gaseous GeBrI, name: bromoiodogermylene
functional: B2GP-PLYP-D3(BJ)//ωB97X-D3(BJ)
remark: not checked against measurements
adiabatic IE: 9.18 eV
adiabatic electron affinity: 1.72 eV

a-InGaZnO$_4$ (cooling rate 3 K/ps), In atom (bonded to 5 O; 3.77 Å from the defect) at an O vacancy (charge 0; the missing O was bonded to 1 Ga and 3 Zn; nearest metals Ga at 1.6 Å, Zn at 1.8 Å, Zn at 1.8 Å, Zn at 3.1 Å and Ga at 3.4 Å)
functional: LAK on r²SCAN geometries
remark: such values missed their lab check, which had only other elements; a learned potential made the glass
¹¹⁵In NMR quadrupolar coupling parameter C_Q: 266 MHz

a free-standing (100) film of 8 cation layers cut from anatase (I41/amd) TiO2, 2×1 cell, with 4 H2O taken up on each face per 72 Å² cell
functional: one-shot HSE06 on r²SCAN+rVV10 orbitals and geometries
remark: not checked against measurements; these methods wrongly put other TiO2 phases below rutile
E$_{rel}$ (refs. bulk P42/mnm rutile and free H$_2$O, 0 K): -103.4 meV per cation
bulk energy of the corresponding polymorph with respect to rutile (P42/mnm): -90.5 meV per cation

Si(001)/SiO$_2$/ZrO$_2$ stack, O atom (bonded to 2 Si at 1.61 to 1.62 Å with an angle of 146°; 2.5 Å into the amorphous SiO2 from the Si/SiO2 interface at the channel's upper face) in a stack
functional: HSE06 ΔSCF
remark: atoms' shifts narrowly missed their lab check; one small model of the interface
O 1s BE shift (vs. mean line inside the a-SiO$_2$ on top of the channel): 0.00 eV

reaction [In(C$_6$H$_5$O$_2$)(H$_2$O)$_5$]²⁺ ⇌ [In(C$_6$H$_4$O$_2$)(H$_2$O)$_4$]⁺ + H$_2$O + H⁺ in aqueous solution, ligand, in any protonation state: catecholate
functional: LC-ωPBE-D3(BJ)/SMD//B3LYP-D4 with no outer waters and a literature proton hydration energy
remark: the same calculation in ωB97M-V/SMD missed its lab check; the method's mean absolute error on like measurements is 4.1 log units
pK_a at 25 °C: -2.1

interstitial carbon near the 4H-SiC(11-20)/SiO$_2$ interface, 0.9 Å into the amorphous SiO2 from interface 1, bonded to 1 C + 1 O at charge +2, bonded to 1 O at charge -2
functional: HSE06
remark: one site in one model; includes a wider rearrangement of the stack; the defect moves or rebonds away from this site; this method missed its lab check
ε(+2/0) − E$_{VBM}$, 4H-SiC: 0.39 eV
thermodynamic charge-transition level ε(+2/0) below the conduction-band minimum of 4H-SiC: 2.74 eV
(+2/0) charge transition level above the VBM of amorphous SiO$_2$: 2.78 eV
CTL (+2/0) depth below the a-SiO$_2$ CBM: 4.69 eV

3C polytype of SiC (F-43m) in which aluminum substitutes for 1.56% of the silicon atoms (7.6×10²⁰ dopants per cm³), periodic neutral impurities, r2SCAN lattice of the undoped host, spin-orbit coupling neglected
functional: r2SCAN
remark: not checked against measurements
calculated band gap E$_g$ of the undoped host: 1.720 eV

Cd (space group P6$_3$/mmc, No. 194), (0001) ESF
functional: LDA on r²SCAN geometries
remark: not checked against measurements
planar fault energy: 116 mJ/m²

gaseous ScHEt2, name: diethylhydridoscandium
functional: CCSD(T)//ωB97X-D3(BJ)
remark: not checked against measurements
IE_v: 8.44 eV
adiabatic IE: 7.64 eV
EA (adiabatic, to the rearranged anion): 0.48 eV
vertical electron detachment energy of the rearranged anion: 0.86 eV

gas-phase dissociative electron attachment e⁻ + SnMe3(CH2tBu) → SnMe3 + CH2tBu⁻
functional: ωB97M-V//ωB97X-D3(BJ)
remark: not checked against measurements
thermodynamic energy threshold E$_{thr}$ at 0 K: 2.79 eV

oxygen vacancy defect in an amorphous SiO$_2$ capacitor with top and bottom Pt(111) electrodes, 2-fold Si-coordinated site in a-SiO$_2$, 10.5 Å from the electrode's outermost plane at interface 2, 9.9×10¹³ cm⁻²
functional: r2SCAN
remark: one site in one model
stable charge state for E$_F$ at the electrode Fermi level: 0.00 e
ΔN$_{Bader}$ of the electrode due to the defect (positive for electrons gained): 0.00
smallest Si-Si separation across the vacancy: 2.42 Å

bare Pt(111), one impact of a neutral 6.8 eV Xe atom, incident at 45° from the normal, on a line that passes 1.08 Å from Pt at the top and 1.87 Å from Pt at the top, slab at 0 K, depths below the host's highest atom, negative above it
functional: r²SCAN molecular dynamics
remark: one trajectory, not a mean
change in potential energy ΔU at t = 129.6 fs: 2.86 eV
change in potential energy ΔU at t = 135.6 fs: 2.72 eV
change in potential energy ΔU at t = 193.4 fs: 1.78 eV
change in potential energy ΔU at t = 247.1 fs: 1.92 eV
change in potential energy ΔU at t = 273.9 fs: 1.70 eV
change in potential energy ΔU at t = 327.8 fs: 1.13 eV